DFT results

- ScF3 in its bulk form [Pm-3m], etch reaction ScF3(s) + 3 HCOOH(g) → Sc(HCOO)3(g) + 3 HF(g): RPBE//r2SCAN+rVV10 (remark: only r2SCAN+rVV10 has a lab check's verdict) energy of the overall reaction per atom removed 2.73 eV
- gaseous MnI(CO)3, name: tricarbonyliodomanganese: ωB97M-V//ωB97X-D3(BJ) (remark: a ground state's spin is unsure) electronic energy difference E(quintet) − E(singlet) 0.12 eV, E_el(S = 1) − E_el(S = 0) 0.31 eV
- BH(SiH3)⁺ formation from gas-phase BH2(SiH3) (e⁻ + BH2(SiH3) → BH(SiH3)⁺ + H + 2e⁻): CCSD(T)//ωB97X-D3(BJ) (remark: not checked against measurements) thermochemical threshold at 0 K 11.80 eV
- CCHCHCHCC* → CCHCCHCC* + H* on Ru(10-15): RPBE//rev-vdW-DF2 (remark: the barrier may be far too high, as the path may not begin at the reactant's lowest pose) E_TS − E_IS, with the adsorbed reactant as initial state 1.71 eV
- a free-standing (001) film of 6 cation layers cut from tetragonal (P42/nmc) Hf0.5Zr0.5O2, indexed on a 3.6 × 3.6 × 5.2 Å cell, Hf and Zr in alternate planes, 1×2 cell, bare: r2SCAN+rVV10 (remark: the same calculation in HSE06 missed its lab check; it may have no barrier to the lower form; only metastable; the k-mesh can miss a band edge) IE from the bulk valence band edge (two-face mean) 8.22 eV
- monoclinic ZrO2 [P21/c], N on O's site, on the 4e site with 3 Zr + 1 O neighbours at a mean 2.21 Å: HSE06 hybrid DFT (remark: a further charge may be stable; the carriers may be the host's own; a charge may not be stable; not checked against measurements) most positive thermodynamically stable charge state 5 e
- the gas-phase dissociative ionization e⁻ + MoCp(CO)2 → Mo(CO)2⁺ + Cp + 2 e⁻: B2GP-PLYP-D3(BJ)//ωB97X-D3(BJ) (remark: not checked against measurements) thermochemical threshold at 0 K 11.74 eV
- a-Si3N4 (4.3 NH2/nm², 4.3 NH/nm²) vs. a-SiO2 (4.1 OH/nm²), initial uptake of HfCl4 after the inhibitor acetic acid (100 Pa; a full layer wherever it stays), precursor at 10 Pa: transition-state theory on ωB97M-V//r2SCAN+rVV10 (no better than guessing on published processes) (remark: r2SCAN+rVV10 missed its lab check on sticking probabilities; first steps on ideal surfaces, not a film's selectivity; one patch of a glass that a learned potential made; the limits are for a further step that takes 1 s or no time; the slab has a lower form; this approach missed its lab check on selectivity; uptake on Si3N4 may be too high; uptake on SiO2 may be too low) lower-bound log₁₀ uptake-rate ratio, Si3N4/SiO2, at 150 °C 0.0, lower-bound log₁₀ uptake-rate ratio, Si3N4/SiO2, at 250 °C 0.0, log10(r_Si3N4/r_SiO2) upper bound (150 °C) 1.8, log10(r_Si3N4/r_SiO2) upper bound (250 °C) 2.3
- AlMe3 adsorbed on bare tetragonal SrTiO3(001), TiO2-ended, coverage 0.83 per nm², reacted: split into AlCH3 (on O and Sr) and 2 × CH3 (on Ti), 2 Al-C bonds opened: ωB97M-V//r2SCAN+rVV10 (remark: not checked against measurements; the real surface's reconstruction is left out; counts from the monomer, though the vapour can be largely dimers; other products may be lower) reactive adsorption energy relative to the gas-phase molecule (negative = exothermic) -3.64 eV
- alpha-quartz silica [P3221], Hg(Si), in its lowest form at each charge: HSEsol (remark: a doubtful state; depends on the cell's size; not checked against measurements) lowest eigenvalue of the elastic dipole tensor in charge state 0 (positive for lattice expansion) -7.8 eV, intermediate eigenvalue of the elastic dipole tensor in charge state 0 (positive for lattice expansion) 10.7 eV, maximum eigenvalue of the elastic dipole tensor P_ij for q = 0 (positive = expansive) 20.8 eV
- CHCHCHC* → CHCHC* + CH* on Al-terminated RuAl(100): optB88-vdW//rev-vdW-DF2 (remark: the same calculation in rev-vdW-DF2 missed its lab check) E_TS − E_IS, with the adsorbed reactant as initial state 1.39 eV
- glassy InGaZnO4, In atom (bonded to 5 O; 3.24 Å from the defect) at an O vacancy holding one H (charge +1; as H on metal; the missing O was bonded to 2 Ga and 1 Zn; nearest metals Ga at 1.8 Å, Zn at 2.0 Å, Ga at 2.8 Å, In at 2.9 Å and In at 3.4 Å): HSE06 on r2SCAN geometries (remark: such values missed their lab check, which had only other elements; a learned potential made the glass; includes a lasting rearrangement of the glass; the sign means little, as η is near 1) nuclear quadrupole interaction constant C_Q(¹¹⁵In) 243 MHz
- β-Si3N4(0001) with 6.0 NH2 and 6.0 NH per nm², Cl atom (bonded to 3 F, and to N of the surface) of intact adsorbed ClF3, coverage 0.67 per nm²: r2SCAN on r2SCAN+rVV10 geometries (remark: at best metastable, as a reacted form is lower; less sure, as electrons probably drifted into a level that the hole pulls down) QTAIM charge of Cl in the presence of the core hole, including the hole's charge 1.01 e, change in adsorbate Bader electron population from the ground state to the core-hole state (overestimates electron transfer) 0.56
- the gas-phase dissociative electron attachment e⁻ + Al(iPr)Cl2 → Al(iPr)Cl⁻ + Cl: B2GP-PLYP-D3(BJ)//ωB97X-D3(BJ) (remark: not checked against measurements) thermochemical threshold at 0 K 3.51 eV
- gas-phase dissociation Me2O → CH2OMe + H, parent molecule: dimethyl ether: CCSD(T)//ωB97X-D3(BJ) (remark: not checked against measurements) bond dissociation energy (BDE) at 0 K 4.08 eV
- Cu_n (n = 5) on O-precovered Mo(110) (½ ML O in threefold hollows, 2×1 periodicity), unreacted with the surface: RPBE (remark: the same calculation in r2SCAN+rVV10 missed its lab check; a larger cell may hold a lower, longer shape) energy of the heaped or upright form less the flat-lying form -0.02 eV
- Si [Fd-3m], ordered alloy with In on 1 of 16 Si sites, neutral Si15In cell of symmetry F-43m, in tension along [111], other stresses relaxed: r2SCAN meta-GGA true tensile stress σ at ε = 15% 17.7 GPa, true tensile stress σ at ε = 17.5% 18.1 GPa, true tensile stress σ at ε = 18.8% 17.9 GPa, true tensile stress σ at ε = 20% 17.2 GPa
- initially clean Cu(110) after adsorption of 22.3 F atoms per nm², 0.72 nm² cell: r2SCAN+rVV10 (remark: a rebuilt layer, which a real surface needn't reach) ⟨q_Bader⟩ before modification, surface Cu sites taking up 1 added F 0.00 e, mean net atomic charge (Bader) after modification, surface Cu with 1 added F neighbours 0.20 e, ⟨d(Cu–Cu)⟩ of the intact back bonds before modification for surface Cu bonded to 1 of the added F atoms 2.522 Å, average length of the unbroken Cu–Cu back bonds after surface modification, for surface Cu atoms with 1 added F attached 2.514 Å
- amorphous InGaZnO_x (In/Ga/Zn molar ratio 2/1/1), O atom (bonded to 3 In and 1 Ga; 3.62 Å from the defect) at an O vacancy holding one H (charge -1; as H on metal; the missing O was bonded to 2 In and 1 Ga; nearest metals Ga at 1.5 Å, In at 1.7 Å, In at 2.3 Å, Ga at 3.8 Å and In at 3.9 Å): HSE06 on r2SCAN geometries (remark: such values missed their lab check; a learned potential made the glass; metals trap two of the electrons, and in HSE06 such forms are almost never as stable as charge +1) ¹⁷O NMR quadrupolar coupling parameter C_Q 3.09 MHz
- amorphous InGaZnO_x (In/Ga/Zn molar ratio 3/1/2), O atom (bonded to 1 In, 1 Ga and 2 Zn; 3.15 Å from the defect) at an O vacancy holding one H (charge -1; as H on metal; the missing O was bonded to 1 In, 1 Ga and 2 Zn; nearest metals Zn at 1.9 Å, Ga at 1.9 Å, Zn at 2.4 Å, In at 3.2 Å and Ga at 3.4 Å): HSE06 on r2SCAN geometries (remark: such values missed their lab check; a learned potential made the glass; it may ionize in a larger cell; metals trap two of the electrons, and in HSE06 such forms are almost never as stable as charge +1) ¹⁷O NMR quadrupolar coupling parameter C_Q -2.55 MHz
- Al(C2H5)I* → AlI* + C2H5* on Al-terminated Al3Ta(110): RPBE//rev-vdW-DF2 (remark: this method puts whole depositions too far uphill; the surface itself rearranges) ΔE_rxn (species adsorbed separately) 0.53 eV
- B1-MgO/B1-BeO (110) superlattice, 3 and 1 cation planes in turn, stress-free, space group Pm, pseudocubic axes a ≤ b: PBEsol on r2SCAN+rVV10 geometries (remark: this method missed its lab check) optical relative permittivity parallel to a 3.14, relative permittivity at optical frequencies for E ∥ b 3.14, ε^∞_cc 3.16
- 180° ferroelectric domain wall lying in the (10-10) plane of wurtzite Al0.833Mg0.083Ti0.083N, the zigzag inversion boundary IDB*, one random arrangement of 216 sites: r2SCAN+rVV10 ⟨d(Al)⟩ in the domain interior 1.895 Å, ⟨d(Mg)⟩ in the domain interior 2.041 Å, ⟨d(Ti)⟩ in the domain interior 1.924 Å, average bond length of Al at the domain wall 1.889 Å, average bond length of Mg at the domain wall 2.045 Å, average bond length of Ti at the domain wall 1.924 Å
- heavily Ge-doped 4H-SiC (P6_3mc) with 2.78% substitution on the Si sublattice (1.3×10²¹ cm⁻³), periodic array of neutral dopants, site beside 4 C (hexagonal), at the undoped r2SCAN lattice, site symmetry 3m, no spin-orbit coupling: LAK on r2SCAN geometries (remark: not checked against measurements; another form is close in energy, and other methods may prefer it) number of free carriers per dopant atom in the host bands 0.00
- CH3NCH2(ads) → CH2NCH2(ads) + H(ads) on Si-terminated tetragonal WSi2(112): RPBE//rev-vdW-DF2 (remark: not checked against measurements; the surface itself rearranges) ΔE_rxn (species adsorbed separately) -0.48 eV
- cleavage of the Si–N bond of the silicon nitride cluster model Si(NH2)2F-NHSiH3 by HF in aqueous solution, 3 further explicit waters, etchant at 1 mol/L, associative path: DLPNO-CCSD(T)/CBS//B3LYP-D4 plus ωB97M-V/SMD solvation (remark: this method missed its lab check) G(INT3, adduct) − G(separated reactants) at 25 °C -83.9 kJ mol⁻¹, Gibbs free energy change from the separated reactants to the fourth intermediate (an adduct) at 25 °C -31.8 kJ mol⁻¹, TS5 Gibbs free energy w.r.t. reactants at infinite separation (H transfer, 25 °C) -25.2 kJ mol⁻¹, Gibbs free energy of the fifth intermediate (adduct) relative to the separated reactants at 25 °C -46.9 kJ mol⁻¹, Gibbs free energy of TS6 (Si-N bond cleavage) relative to the separated reactants at 25 °C -29.3 kJ mol⁻¹, product-complex free energy at 25 °C, referenced to the free reactants -109.0 kJ mol⁻¹
- wurtzite Al0.75Sc0.25N with Si on 12.5% of the cation sites and compensating vacancies on 4.17% of the cation sites, stress-free, one quasi-random Al28Sc12Si6N48 cell, lowest unconstrained path found for polarization reversal in 48 formula units: r2SCAN+rVV10 (remark: not checked against measurements) polarization switching barrier 66.1 meV per formula unit
- gas-phase reaction BiMe2Cl → BiMe2 + Cl: r2SCAN-D4//PBE0-D3(BJ) (remark: not checked against measurements) bond dissociation energy at 298 K (as an enthalpy) 330.5 kJ mol⁻¹
- CCHCHC(C)CHC(ads) on Ir(111): rev-vdW-DF2 smallest bond length between C of the adsorbate and Ir of the surface 2.00 Å, longest C-C bond length in the adsorbate 1.49 Å
- Ir(CH3)F5* + H* → IrF5* + CH4* step on the (110) surface of IrAl with mixed Al/Ir termination: r2SCAN+rVV10//rev-vdW-DF2 (remark: this method puts whole depositions too far uphill) ΔE_rxn (species adsorbed separately) -0.95 eV
- aqueous-phase Si–O bond scission in the SiO2 cluster model Si(OSiH3)2F-OSiH3 by HF in the presence of acetic acid, 3 further explicit waters, etchant at 1 mol/L, its parts already together, associative path: LC-ωPBE-D3(BJ)/SMD//B3LYP-D4 (remark: this method missed its lab check) G(reactant complex) − G(separated reactants) at 25 °C 31.9 kJ mol⁻¹, Gibbs energy of activation Δ‡G for TS1 measured from the isolated reactants (formation of the Si-F bond, 25 °C) 47.8 kJ mol⁻¹, G(first intermediate, adduct) − G(separated reactants) at 25 °C 32.7 kJ mol⁻¹, relative free energy at 25 °C of the adduct formed as the second intermediate, with the sum of the isolated reactants set to zero 42.2 kJ mol⁻¹, product-complex free energy at 25 °C, referenced to the free reactants 36.5 kJ mol⁻¹
- NH3 on chlorinated monoclinic HfO2(-111) with 2.3 singly coordinated (terminal) and 6.9 bridging Cl per nm², coverage 0.76 per nm², intact: RPA@PBEsol//r2SCAN+rVV10 (remark: not checked against measurements) E_slab+ads − E_slab − E_ads,free -0.63 eV